Simulation summary

According to r²SCAN, P on C's site next to Si on C's site in 4H-SiC [P63mc] (4H polytype, charge +1, on the C site with 4 Si at 1.88 to 1.90 Å and the C site with 4 Si at 1.89 Å) (remark: such values missed their lab check; the frozen core may make Si's shifts 10 to 20% too large) has an initial-state chemical shift of the silicon 2p binding energy, referenced to the perfect lattice, for the atom with the higher value of 2 distinct kinds lying 3.5 Å from the centre of the defect of 0.38 eV and a Si 2p EB(defective) − EB(pristine) in the initial-state picture for an atom 4.5 Å from the defect centre of 0.43 eV.